{"compound": "Be3Hg2ZnS6", "space_group": "P3m1, no. 156", "system": "-1.2% biaxial strain in the (0001) plane", "method": "PBEsol+D3", "remark": "doubtful: the gap is so narrow that the bands may be crossed or inverted", "computed smallest direct gap [eV]": 0.115}
{"compound": "RhGa3", "space_group": "Pm-3m, no. 221", "method": "LDA", "computed band gap [eV]": 0.00}
{"compound": "Rb4SnP2", "space_group": "R-3m, no. 166", "method": "r²SCAN-L", "heat of formation [eV atom⁻¹]": -0.21}
{"compound": "Rh4Ni", "space_group": "I4/m, no. 87", "method": "r²SCAN", "lowest zone-center optical phonon frequency (negative if imaginary) [cm^-1]": 156.0}
{"compound": "Rb5AuO2Te", "space_group": "P4/mmm", "method": "WC", "remark": "doubtful", "direction-averaged hole mass mh (harmonic mean) [m_e]": 2.102}
{"compound": "Na2CdCl4", "space_group": "Cmmm, no. 65", "system": "on the lattice of Na2MgCl4", "method": "PBEsol", "static dielectric constant ε0": 5.5}
{"compound": "In2NP", "space_group": "P3m1, no. 156", "method": "HSEsol", "V/N [A^3/atom]": 19.7}
{"compound": "HfSn3SSe7", "space_group": "P3m1, no. 156", "system": "-1.2% biaxial strain in the (0001) plane", "method": "LDA", "V/N [A^3/atom]": 23.5}